Simulation summary

Compound	Space group	System	Method	Remark	Result
Si(111) with a full layer of H, one on each top Si atom	-	etch step (*Si)GeHCl2 → *SiCl + GeHCl(g) (GeHCl leaving), 1.15 nm² cell	HSE06-D3(BJ)//r2SCAN+rVV10	not checked against measurements	reaction energy (to the adsorbed products, before desorption) 0.91 eV
N substituting for O in a stack of amorphous Al2O3 sandwiched between Mo(110) electrodes, with 6.2 nm⁻² of excess O	-	5.2 Å from the electrode's outer plane at interface 1, in the amorphous Al2O3, at a site bonded to 3 Al, 8.9×10¹³ per cm²	r2SCAN	one site in one model	charge state at the electrode's Fermi level -1 e; number of Bader electrons that the electrode gains from the defect -0.46; Bader charge of the N atom -2.42 e; length of the N atom's shortest bond, to Al 1.85 Å
amorphous In-Ga-Zn oxide (In:Ga:Zn = 4:2:3)	-	Zn atom (bonded to 4 O; to 5 O without the defect; 3.41 Å from the defect) at an O vacancy (charge +2; the missing O was bonded to 2 In and 1 Zn; nearest metals Zn at 2.0 Å, In at 2.4 Å, In at 2.6 Å, In at 3.1 Å and Zn at 3.1 Å)	HSE06 on r2SCAN geometries	such values missed their lab check; a learned potential made the glass	quadrupole coupling C_Q of ⁶⁷Zn 19.5 MHz
rutile GeO2	P42/mnm	point defect Zn_Ge	r2SCAN	-	distance from the Zn atom to its nearest neighbour, O (charge -1) 1.93 Å; displacement of the Zn atom from the lattice site (charge -1) 0.00 Å; distance from the Zn atom to its nearest neighbour, O (charge -2) 1.99 Å; displacement of the Zn atom from the lattice site (charge -2) 0.00 Å
gaseous ZnMe2	-	name: dimethylzinc	ωB97M-V without VV10//ωB97X-D3(BJ)	not checked against measurements	mean static electronic polarizability 7.84 Å³
clean TiN (100) facet	-	reaction [C2H3O2]* + Hf(NMe2)4 → NMe2* + [C2H3O2]Hf(NMe2)3* (Hf(NMe2)4 = tetrakis(dimethylamido)hafnium) at a full inhibitor layer of acetic acid (bound by AcOH → C2H3O2* + ½ H2; 5.6 per nm²), less one molecule per cell,, 1.78 nm² cell	r2SCAN+rVV10	not checked against measurements; its electronic state is in doubt	activation barrier (from the adsorbed state) 0.91 eV
beta-Si3N4	P63/m	O on N's site next to P on Si's site, charge +1, spin 1/2, on the N site with 3 Si at a mean 1.73 Å, about Cs symmetry, nucleus: Si with 4 N at 1.71 to 1.79 Å, 2.76 Å from the atom with the most spin, mean of 2 alike	HSE06	this charge is never the stable one; the isotropic part lacks core polarization	isotropic ²⁹Si hyperfine coupling a -5.08 MHz; axial ²⁹Si hyperfine coupling b (A∥ = a + 2b) -1.33 MHz
(2×2)-O_hcp/Ru(0001) at θ_O = 0.25	-	Cl atom (in ClMoO2; bonded to Mo, and to Ru of the surface) of the adsorbed product of the step MoO2Cl2 → MoO2Cl* + Cl*, coverage 0.99 per nm²	r2SCAN+rVV10	the product may have lower forms	bond length Cl-Mo 2.38 Å; bond length Cl-Ru (to the surface) 2.45 Å; height above the adsorbate-free surface's top heavy atom 1.3 Å
unfunctionalized Cu2O(111)	-	ordered monolayer of the carboxylic acid C9H18O2 (R-COOH → RCOO* + H*, R = octyl, H* on a surface anion), 3.23 molecules per nm², 1 per cell	BEEF-vdW on rev-vdW-DF2 geometries	not checked against measurements; a non-stoichiometric surface may be more stable; protons moved, so the layer isn't quite the equation's product; includes a rearrangement of the surface	reaction energy per molecule (from the uncoated surface and the gas, negative if favourable) -1.85 eV
Si3H8* → SiH3SiH2SiH2* + H* on O-precovered, Si-terminated tetragonal MoSi2(112) (12.1 O/nm²)	-	1.24 nm² cell	harmonic transition-state theory on RPBE//rev-vdW-DF2	the layer has a lower arrangement that the search missed; the surface itself rearranges; may include a further rebuilding of the surface; any barrier to entering the layer is left out; the saddle is mainly another motion than the bond's breaking	log10 of the reaction probability per collision from the gas (300 °C, if the layer doesn't block it) -16.1
dissociation of adsorbed NH2 into adsorbed NH and H on Pt(111)	-	-	harmonic transition-state theory on rev-vdW-DF2	this method missed its lab check on barriers	log10 of the forward rate constant in s⁻¹ (200 °C) 2.6; log10 of the forward rate constant in s⁻¹ (300 °C) 4.5; log10 of the forward rate constant in s⁻¹ (400 °C) 5.8; log10 of the backward rate constant in s⁻¹ (300 °C, per site at unit coverages) 2.2
SrHfO3 (perovskite, 8 f.u.) with 1 Sc-for-Hf and 1 Ta-for-Hf substitutions	-	lowest arrangement found, stress-free, space group P-1, pseudocubic axes a ≤ b ≤ c	PBEsol on r2SCAN+rVV10 geometries	this method missed its lab check	optical permittivity along a 4.49; optical permittivity along b 4.52; optical permittivity along c 4.53
dissociation of adsorbed AlH2F into adsorbed AlH2 and F on the Al/Rh-terminated RhAl(110) surface	-	-	rev-vdW-DF2	this method missed its lab check; the saddle has no imaginary mode on a rigid slab	activation barrier from the adsorbed reactant 1.38 eV; energy of the transition state relative to the gas-phase reactant -1.69 eV
non-crystalline InGaZnO4 formed by cooling at 3 kelvin per picosecond	-	Ga atom (bonded to 5 O at 1.83 to 2.31 Å), defect-free, quenched sample 1	HSE06 on r2SCAN geometries	such values missed their lab check; a learned potential made the glass	quadrupole coupling C_Q of ⁷¹Ga 16.7 MHz
transition-state structure for the Si(OSiH3)3(NHSiCl2(CH2CH2CH3)) + HCl channel of the gas-phase SiCl3(CH2CH2CH3) + Si(NH2)(OSiH3)3 reaction	-	singlet path; second reactant: a molecular model of an amino group on oxide; surface modeled: silicon oxynitride	ωB97X-D3(BJ)	-	H-Cl distance (forming bond) 2.25 Å; H-Cl Mayer bond order (forming bond) 0.07
wurtzite GaN with 12.5% Sr and 12.5% Zr on the cation sublattice	-	stress-free, one quasi-random Ga36Sr6Zr6N48 cell	HSE06	not checked against measurements	electromechanical coupling kt² 2.9 %
interstitial hydrogen in amorphous indium zinc oxide (In:Zn = 1:2)	-	mean over 6 sites with 1 In + 2 Zn around the site, Fermi level at the conduction band minimum, against ½H2	HSE06	a learned potential made the glass; not checked against measurements; some of its traps are shallow in r2SCAN, and may ionise in a larger cell	formation energy (charge -1, counting only the hydride at -1) 1.30 eV
Me2S2 adsorbed on bare Cu(111)	-	coverage 1.14 per nm², intact	r2SCAN+rVV10	at best metastable, as a reacted form is lower in r2SCAN+rVV10	shortest bond from adsorbate S to surface Cu 2.31 Å; largest change in S-S bond length on adsorption 0.069 Å
Langmuir–Hinshelwood reaction Si3H8* + Cl* → SiH3SiH2SiH2* + HCl* on the Si termination of PtSi(011) (axis convention b < a < c)	-	-	harmonic transition-state theory on r2SCAN+rVV10//rev-vdW-DF2	the same calculation in rev-vdW-DF2 missed its lab check on barriers	log10 of the forward rate constant in s⁻¹ (200 °C, per site at unit coverages) -1.1; log10 of the forward rate constant in s⁻¹ (300 °C, per site at unit coverages) 1.2; log10 of the forward rate constant in s⁻¹ (400 °C, per site at unit coverages) 2.8; log10 of the backward rate constant in s⁻¹ (300 °C, per site at unit coverages) 5.9
orthorhombic Pd2NiTe2	Ibam	r2SCAN structure, axes c < a < b	r2SCAN + Boltzmann transport with a constant relaxation time	this method missed its lab check on Hall coefficients for a constant mean free path; the mean Hall coefficient's sign depends on the scattering that is assumed	ordinary weak-field Hall coefficient at 295 K (negative if electron-like) (field along a) 6.92 ×10⁻¹⁰ m³/C; ordinary weak-field Hall coefficient at 295 K (negative if electron-like) (field along b) -2.27 ×10⁻¹⁰ m³/C; ordinary weak-field Hall coefficient at 295 K (negative if electron-like) (field along c) 0.472 ×10⁻¹⁰ m³/C; ordinary weak-field Hall coefficient at 295 K (negative if electron-like) (averaged over directions) 1.71 ×10⁻¹⁰ m³/C
reaction RhCp(CO)2(g) + 23/12 O2(g) → Rh(s) + 2/3 CpH(g) + 5/3 CO2(g) + 2 CO(g) + 1/2 H2O(g)	-	-	rev-vdW-DF2	this method missed its lab check, putting depositions too far uphill	electronic reaction energy -6.64 eV; reaction free energy with each gas at 1 bar (200 °C) -7.93 eV; reaction free energy with each gas at 1 bar (300 °C) -8.19 eV; reaction free energy with each gas at 1 bar (400 °C) -8.44 eV
amorphous Al2O3 with 7.2 OH per nm²	-	reaction [C8H17S]* + MoCl5 → Cl* + [C8H17S]MoCl4 at a full inhibitor layer of 1-octanethiol (bound by OctSH + OH* → C8H17S* + H2O; 4.5 per nm²), less one molecule per cell,, 1.11 nm² cell, gas at 10 Pa	transition-state theory on HSE06-D3(BJ)//r2SCAN+rVV10	not checked against measurements; from a constrained structure, not a true saddle; one patch of a glass that a learned potential made; the slab has a lower form; the true top may be higher; with estimated vibrations	Arrhenius activation energy of the reaction from the adsorbed state (400 °C) 0.68 eV; log10 of the rate constant of the reaction from the adsorbed state in s⁻¹ (400 °C) 8.1; log10 of the reaction probability per collision (400 °C) -0.3
W(CO)6/β-Ga2O3(010) adsorption system, bare surface	-	coverage 0.73 per nm², intact	ωB97M-V//r2SCAN+rVV10	not checked against measurements; the surface is metastable, as it has a lower form	adsorption energy (negative if bound) -1.79 eV
molecular O2 trapped interstitially in an amorphous In/Ga/Zn oxide, In:Ga:Zn = 1:3:2	-	at a site beside a void where it rests at charge 0 as a triplet O2 molecule, with O bonded to no metal, and O bonded to no metal	HSE06	a learned potential made the glass; not checked against measurements, and a related check on crystals missed; one site in one model	effective correlation energy U -0.53 eV